Computed values

Sc2GeO4 (R-3m, No. 166)
functional: optB86b-vdW
computed band gap: 0.0 eV

Hf2WAu (P4/mmm)
functional: DFT-PBEsol
volume: 18 Å³/atom

Ti3Co2Ag3 (P-62m, No. 189)
functional: SG4
density of states within about 0.2 eV of the Fermi level: 0.637 states/eV per atom

Pt2SSe3 (Cm), at 2 GPa
functional: r2SCAN+D3(BJ)
volume: 19 Å³/atom